orthorhombic AlAuY (space group Pnma), at the r2SCAN equilibrium geometry, lattice constants ordered b < a < c / LAK + Boltzmann transport with a constant mean free path (remark: the same calculation in r2SCAN missed its lab check; so anisotropic that a polycrystal's value can lie far from the mean) / apparent carrier concentration from the magnitude of the mean Hall coefficient at 295 K 4.33 ×10²² cm⁻³ / Hall-effect mobility at 295 K per nm of carrier mean free path 0.795 cm² V⁻¹ s⁻¹
ZrOsSi (space group Pnma), r2SCAN structure, axes b < a < c / PBEsol + Boltzmann transport with a constant mean free path (remark: the same calculation in r2SCAN missed its lab check; it has a gap, or nearly one, in some functional, so may be no metal) / apparent carrier concentration from the magnitude of the mean Hall coefficient at 295 K 0.326 ×10²² cm⁻³ / Hall-effect mobility at 295 K per nm of carrier mean free path 2.63 cm² V⁻¹ s⁻¹
rock-salt YS (space group Fm-3m), structure optimized with r2SCAN / r2SCAN + spin-orbit coupling + Boltzmann transport with a constant mean free path (remark: the same calculation in r2SCAN missed its lab check) / apparent carrier concentration from the magnitude of the mean Hall coefficient at 295 K 2.99 ×10²² cm⁻³ / Hall-effect mobility at 295 K per nm of carrier mean free path 2.08 cm² V⁻¹ s⁻¹
orthorhombic In2Mg5 (space group Ibam), r2SCAN-optimized geometry with lattice parameters c < a < b / PBEsol + Boltzmann transport with a constant mean free path (remark: the same calculation in r2SCAN missed its lab check) / apparent carrier concentration from the magnitude of the mean Hall coefficient at 295 K 11.4 ×10²² cm⁻³ / Hall-effect mobility at 295 K per nm of carrier mean free path 0.373 cm² V⁻¹ s⁻¹
tetragonal Ga2Cd2Sr (space group I4/mmm), structure optimized with r2SCAN / r2SCAN + Boltzmann transport with a constant mean free path (remark: this method missed its lab check) / apparent carrier concentration from the magnitude of the mean Hall coefficient at 295 K 3.40 ×10²² cm⁻³ / Hall-effect mobility at 295 K per nm of carrier mean free path 1.24 cm² V⁻¹ s⁻¹
NiAs-type NbS (space group P63/mmc), structure optimized with r2SCAN / r2SCAN + Boltzmann transport with a constant mean free path (remark: this method missed its lab check; the lattice has imaginary phonons at 295 K in one or more functionals) / apparent carrier concentration from the magnitude of the mean Hall coefficient at 295 K 4.53 ×10²² cm⁻³ / Hall-effect mobility at 295 K per nm of carrier mean free path 1.74 cm² V⁻¹ s⁻¹
orthorhombic Al2NiLu (space group Cmcm), at the r2SCAN equilibrium geometry, lattice constants ordered a < c < b / r2SCAN + spin-orbit coupling + Boltzmann transport with a constant mean free path (remark: the same calculation in r2SCAN missed its lab check; so anisotropic that a polycrystal's value can lie far from the mean) / apparent carrier concentration from the magnitude of the mean Hall coefficient at 295 K 2.28 ×10²² cm⁻³ / Hall-effect mobility at 295 K per nm of carrier mean free path 1.63 cm² V⁻¹ s⁻¹
B2 PdCa, structure optimized with r2SCAN / r2SCAN + spin-orbit coupling + Boltzmann transport with a constant mean free path (remark: the same calculation in r2SCAN missed its lab check) / apparent carrier concentration from the magnitude of the mean Hall coefficient at 295 K 5.76 ×10²² cm⁻³ / Hall-effect mobility at 295 K per nm of carrier mean free path 0.634 cm² V⁻¹ s⁻¹